Calculated properties

crystal, case, method, remark, relative energy (wurtzite film = 0) [meV per formula unit]
layered hexagonal (held flat) ZnO with Cd on 8.33% of the cation sites, "clamped to the wurtzite phase's (0001) plane at -2% biaxial strain, one quasi-random Zn44Cd4O48 cell", DFT (LDA), not checked against measurements, 347.5